Calculated properties

Cl at the O position in pyrochlore LHO (48f site at (0.42, 0.12, 0.12)) was studied in hybrid DFT (HSE06), where its (+1/-1) thermodynamic transition level above the valence band edge equals 4.83 eV and its (+1/-1) thermodynamic transition level below the conduction band edge equals 1.16 eV.